Ca2SiGeO6 [Fm-3m] by r²SCAN → CBM effective mass 0.32 mₑ
RbNaGe₂H₆ [Pm] by r²SCAN+D3(BJ) → CBM effective mass 0.44 mₑ
Li2CdSnTe4 [I-4] by rVV10 → CBM effective mass 0.38 mₑ
Mg₂Cd₄Se₃STe₂ [P1] by r²SCAN → CBM effective mass 0.15 mₑ
Ga₄PAs₂Sb [P-4m2] by MS1 → CBM effective mass 0.04 mₑ
titanium orthosilicate (TiSiO₄) [Pmc2₁] by mTASK (remark: doubtful) → CBM effective mass 1.82 mₑ
MgHfIrIn [F-43m] by rSCAN → CBM effective mass 1.04 mₑ
CaAl₂Ge₂O₈ [P-3] by mTASK → CBM effective mass 0.54 mₑ
MgZnO2 [R3m], +2% biaxial strain in the (0001) plane by GLLB-SC → CBM effective mass 0.32 mₑ
HfV₂MoO₆ [R3] by r²SCAN (remark: doubtful: the gap is so narrow that the bands may be inverted) → CBM effective mass 4.70 mₑ
ScGaAlN₃ [I4mm] by r²SCAN (remark: doubtful) → CBM effective mass 0.31 mₑ
Sr₂AsPS₆ [R3] by rVV10 → CBM effective mass 0.86 mₑ
Cs2KTlF4 [Cm] by r²SCAN+D3(BJ)-ATM → CBM effective mass 0.81 mₑ
Mg₃ZnSi₄O₁₂ [C2] by r²SCAN → CBM effective mass 0.50 mₑ
LuYO₃ [P2/m] by GAM → CBM effective mass 0.44 mₑ
Cu2InGaO4 [C2/m] by DFT-LDA → CBM effective mass 0.45 mₑ